DFT results

VASP (PBEsol) gives a crystal of CuGaSe2 grown at anion share 1, copper share 1 and a temperature of 950 °C, with lithium doping of 10^18.8 per cm³ (remark: a lower limit) a solid solubility as log10(atoms/cm³) of 21.50.
Our DFT code (r2SCAN) predicts that silicon (dopant: cadmium, concentration: 10^20.4 atoms/cm³, growth temperature: 650 °C) (remark: an upper limit) has a solid solubility as log10(atoms/cm³) of 10.00.